Computed values

HISS gives Ga2Al2P3Sb (Cmm2) a bulk modulus of 84 GPa.

DFT (r2SCAN) predicts that orthorhombic CdZn4Se4Te (Imm2) (at 0.5 GPa) has a volume of 25 Å³/atom.

hybrid DFT (HSE06) gives zinc-blende AlN a computed band gap of 4.6 eV. In experiments on it, the band gap is 5.34 eV (zinc blende, indirect).

hybrid DFT (HSE06) predicts that tetragonal Zn4SeSPo2 (I-4) has a computed smallest direct gap of 1.240 eV and a hole mass (harmonic mean over directions) of 0.214 m_e.

r2SCAN+rVV10 predicts that orthorhombic RhTe5 (Cmmm) (at 1.5 GPa) has a lattice constant a of 4.004 Å, a lattice constant b of 14.07 Å, a lattice constant c of 5.888 Å, a density of 7.417 g/cm³, a mean distance to the nearest neighbour of 2.813 Å and a mean distance from the Rh site to its 6 nearest neighbours of 2.751 Å.

DFT (r2SCAN) predicts that tetragonal Zn2GaPN4 (I-4) has a formation energy of -0.6 eV/atom.

DFT (r2SCAN) gives cubic MgZn3S4 (P-43m) (-3% biaxial strain in the (001) plane) an energy relative to the unstrained cell of 10.53 meV/atom and a mean in-plane stress, positive in tension of -2.773 GPa.

MACE-MPA-0 (machine-learned potential) gives trigonal Sc2InGaO6 (P-3m1) (-2% uniaxial strain along [0001]) a volume of 12 Å³/atom.

r2SCAN+SOC predicts that cubic CoSc3N (Pm-3m) (remark: doubtful) has a density of states within about 0.2 eV of the Fermi level of 0.992 states/eV per atom, a largest spin moment on one atom of 1.858 μB and a largest orbital moment on one atom, in size of 0.069 μB.

DFT (r2SCAN) predicts that hexagonal La2Se2HF (P-6m2) has a lattice constant a of 4.182 Å, a lattice constant c of 8.149 Å, a density of 6.131 g/cm³, a mean distance to the nearest neighbour of 2.655 Å and a mean distance from Se to its 12 nearest neighbours of 3.159 Å.

DFT (PBEsol) gives tetragonal Ga4SnAs2Se (I-42m) an elastic constant C44 of 40.27 GPa, a Poisson's ratio (Hill average) of 0.263, a longitudinal speed of sound in a polycrystal of 4.336 km/s, a transverse speed of sound in a polycrystal of 2.458 km/s and an elastic Debye temperature of 279.8 K.

DFT (r2SCAN) predicts that monoclinic PbCd4Te2Se3 (Cm) (remark: without LO-TO splitting) has a highest zone-center phonon of 192 cm-1.